Measurements on HgS (P3121) find a band gap of 2.1 eV (red form).
Q: What does HSE give for α-HgS?
A: The theoretical band gap is 2.52 eV.

Task: estimate the r²SCAN+rVV10 result for KNbTe2 [P21/m].
Answer: energy of formation -0.78 eV per atom

Q: What does r²SCAN+rVV10 give for ordered CdSb0.5As0.5 [Pca21]?
A: The net moment is 0.00 μB per atom.

Task: estimate the DD-r²SCANH with spin-orbit coupling result for MgAl3GeN5 [Pmn21].
Answer: excess of the least direct gap over the band gap by DD-r2SCANH 0.00 eV

Q: What does r²SCAN+rVV10 give for MoI3 [Pmmn]?
A: The theoretical Kane energy of the transition across the least direct gap is 0.16 eV.

In experiments on AgAlS2 (I-42d), the density is 3.94 g/cm³ (chalcopyrite).
Q: What does r²SCAN+rVV10 give for chalcopyrite AgAlS2 [I-42d]?
A: The density is 3.94 g/cm³ and the cohesive energy is 4.17 eV/atom.

Task: estimate the rev-vdW-DF2 result for Rb2PdTeS [Imm2].
Answer: volume 30.5 Å³ per atom

Task: estimate the r²SCAN result for ordered In0.125Ga0.875N(010) surface [Cm].
Answer: surface energy 2.30 J/m²